{"formula": "tetragonal KFeFCl₂", "sg": "P4/mmm", "case": "Cs on the K site, substitution level 1/6", "xc": "r2SCAN", "computed widest gap near the Fermi level [eV]": 1.747, "computed gap between filled and empty levels [eV]": 1.415}
{"formula": "cubic K₂HfNbO₆", "sg": "Fm-3m", "case": "Ba on the K site, substitution level 1/8", "xc": "SevenNet-0 (machine-learned potential)", "substitution energy [eV]": -4.5}
{"formula": "YSc6N7", "sg": "Immm", "case": "neutral Sc vacancy (site 1 of 3), 28-atom cell, from the pure elements", "xc": "PET-OMat-S+D3(BJ) (machine-learned potential)", "defect formation energy [eV]": 9.8}
{"formula": "monoclinic Ba₂LaAg₅S₆", "sg": "C2/m", "case": "Te on the S site (next to 5 Ag), substitution level 1/12", "xc": "HSE06", "remark": "doubtful: it includes the strain energy of another functional's geometry", "substitution energy [eV]": 0.4}
{"formula": "BaFe2Si2", "sg": "I4/mmm", "case": "(101) surface, 11.4 Å film", "xc": "PBEsol", "density of states within about 0.2 eV of the Fermi level [states/eV per atom]": 0.749, "spin polarisation near the Fermi level [%]": -31.32, "largest spin moment on one atom [μB]": 1.348}
{"formula": "(1 0 0) tetragonal MgNi₂Si₂ surface", "sg": "I4/mmm", "case": "11.4 Å thick film", "xc": "r2SCAN+rVV10", "density of states within about 0.2 eV of the Fermi level [states/eV per atom]": 0.434}
{"formula": "(11-20) trigonal Ti₂AgAl₃ surface", "sg": "P3m1", "case": "8.7 Å thick film", "xc": "rMS-RPBEl", "remark": "doubtful: it includes the strain energy of another functional's geometry", "surface energy [J/m²]": 1.4}
{"formula": "monoclinic BaHfAs₂O₈", "sg": "C2/m", "xc": "HSE06", "computed widest gap near the Fermi level [eV]": 6.012, "computed gap between filled and empty levels [eV]": 6.012}
{"formula": "LaAgOSe", "sg": "P4/nmm", "xc": "MACE-MPA-0 (machine-learned potential)", "energy of formation [eV per atom]": -2.1}
{"formula": "(0 0 1) orthorhombic NbPtGe surface", "sg": "Pnma", "case": "15.0 Å thick film", "xc": "HSE06", "work function [eV]": 4.6}
{"formula": "tetragonal MgSc₂RuC", "sg": "P4/mmm", "case": "neutral interstitial Mg, supercell of 30 atoms", "xc": "HISS", "density of states within about 0.4 eV of the Fermi level [states/eV per atom]": 0.274}
{"formula": "triclinic Ti₂NbMoSe₈", "sg": "P1", "xc": "rVV10", "lattice constant a [Å]": 3.484, "lattice constant b [Å]": 6.037, "lattice constant c [Å]": 13.27}